First-principles data

DFT (PBE) gives tetragonal KHf2N3 (I4/mmm) a calculated bandgap energy of 1.46 eV.
Boltzmann equation in PET-MAD, on a structure that the potential relaxed and DFT didn't gives NaBeSb (P63/mmc) (temperature: 300, grain: 50) a κC/(κP + κC) at 300 K (phonon BTE, ML potential) of 0.0 %, a fraction of the scattering of heat-carrying phonons arising from four-phonon (4ph) processes at 300 K in a Boltzmann transport calculation with a machine learning interatomic potential (MLIP) of 19 %, a MFP below which phonons contribute 50% of κ_lat at 300 K (ML potential, BTE) of 39.1 nm and a mean phonon thermal conductivity κph at 300 K and 50 nm grain size from the Boltzmann transport equation with a machine-learned interatomic potential of 4.6 W/m-K.
r2SCAN meta-GGA gives trigonal Al5Zr19N24 (P3m1) a V/N of 11.8 Å³ per atom.
r2SCAN meta-GGA gives triclinic KBa4Nb3S12 (P-1) a total magnetic moment per atom of 0.00 μB per atom.
HSE06 hybrid DFT predicts that tetragonal BaMgSnS4 (I-4) has a calculated bandgap energy of 3.82 eV.
r2SCAN meta-GGA gives orthorhombic AgMoO2(AsO4) (Pnma) a calculated Kane parameter Ep for the transition across the lowest direct bandgap of 0.02 eV.
r2SCAN meta-GGA predicts that rhombohedral BaTa2O3(AsO4)2 (R32) has a V/N of 14.6 Å³ per atom.
r2SCAN meta-GGA predicts that rhombohedral BaTiF6 (barium hexafluorotitanate) (R-3m) has a total magnetic moment per atom of 0.00 μB per atom.